| crystal | space group | theory | remark | result |
|---|---|---|---|---|
| AgSb4Se7 | P-3m1 | r2SCAN+rVV10 | - | Bader partial charge averaged over Ag sites 0.39 e; Bader partial charge averaged over Sb sites 1.00 e; Bader partial charge averaged over Se sites -0.63 e |
| Ca₂N₄PuTh | P2/m, no. 10 | DFT-r2SCAN | - | ΔHf -1.52 eV per atom |
| LaCo4Ge6 | I-42m | DFT-r2SCAN | - | Vzz at the La nucleus 14.8 ×10²¹ V/m²; La quadrupolar asymmetry parameter ηQ 0.00; absolute value of eQV_zz/h at the lanthanum nucleus 73.8 MHz; highest-frequency La NQR line 15.8 MHz; Vzz at the Co nucleus -3.05 ×10²¹ V/m²; Co quadrupolar asymmetry parameter ηQ 0.38 |
| Ge₃Te₄ | R-3m, no. 166 | r2SCAN+rVV10 | metallic, and in good metals electrons carry most of the heat | r²SCAN Wiedemann-Franz electronic thermal conductivity κel at 300 K 10 W/m·K; Pugh's ratio B/G 5.67; vl 2.71 km/s; transverse elastic wave velocity vt 1.02 km/s; Debye velocity 1.16 km/s; θD 115 K; κ_min 0.29 W/m·K |
| C₂₀H₂₅NO₄ | P1, no. 1 | r2SCAN+rVV10 | - | V/N 8.9 Å^3/atom |
| MgHgS2 | Cm | DFT-r2SCAN | - | Pugh's ratio B/G 3.42; vl 4.06 km/s; transverse elastic wave velocity vt 1.86 km/s; Debye velocity 2.10 km/s; θD 216 K; κ_min 0.52 W/m·K |
| As₂CaNi | I4/mmm, no. 139 | DFT-r2SCAN | - | Bader partial charge averaged over Ca sites 1.41 e; Bader partial charge averaged over Ni sites -0.01 e; Bader partial charge averaged over As sites -0.70 e |
| Sr3Pd2Ga | Pnma | DFT-r2SCAN | - | plasma energy ħω_p 2.23 eV; root-mean-square Fermi velocity 2.87 ×10⁵ m/s; ρ0 × λ 32.4 ×10⁻¹⁶ Ω m²; lowest Drude plasma frequency 1.66 eV; largest principal value of ωp 3.00 eV; ρλ product along the best axis 21.9 ×10⁻¹⁶ Ω m² |
| EuO₆Ra₂Sb | Fm-3m, no. 225 | DFT-r2SCAN | - | Vzz at the O nucleus 7.22 ×10²¹ V/m²; O quadrupolar asymmetry parameter ηQ 0.05; absolute value of eQV_zz/h at the oxygen nucleus 4.47 MHz; highest-frequency O NQR line 1.34 MHz |
| BaCrO₅Sr₂ | I4/mcm, no. 140 | r2SCAN+U | - | ab-plane hole mass 20 m₀ |
| AuHg₂InS₄ | I-42m, no. 121 | r2SCAN+rVV10 | - | interband ε2 at 3 eV 4.7; interband ε2 at 5 eV 5.7 |
| Ga₂Sb₂Sr | R-3m, no. 166 | r2SCAN+rVV10 | - | average Bader volume of Sr 20.8 Å3; average Bader volume of Ga 21.3 Å3; average Bader volume of Sb 41.0 Å3 |
| Ba₂CsI₈Y | P2/m, no. 10 | r2SCAN+rVV10 | - | occupied I 5p band center relative to the valence band maximum -1.37 eV |
| Sc3RhN | Cmcm | DFT-r2SCAN | - | n(Sc 3d) per atom summed over filled states 1.7; band center ε_3d − EF of occupied Sc states -2.21 eV; n(Rh 4d) per atom summed over filled states 8.5; band center ε_4d − EF of occupied Rh states -2.67 eV; n(N 2p) per atom summed over filled states 4.3; band center ε_2p − EF of occupied N states -4.00 eV |
| Fe₂Pt₃V | P4/mmm, no. 123 | DFT-r2SCAN | metallic, and in good metals electrons carry most of the heat | Pugh's ratio B/G 2.04; vl 5.06 km/s; transverse elastic wave velocity vt 2.76 km/s; Debye velocity 3.07 km/s; θD 381 K; κ_min 1.0 W/m·K |
| Bi₂PtTi₆ | P-62m, no. 189 | DFT-r2SCAN | - | n(Bi 6p) per atom summed over filled states 3.8; band center ε_6p − EF of occupied Bi states -3.81 eV |